Calculated properties

With HSEsol, we obtain for a 2D form of Ca1 I1 Mg1 Sb1 (parallel bilayer, I-on-Sb stacking) a CBM depth below vacuum of 3.55 eV.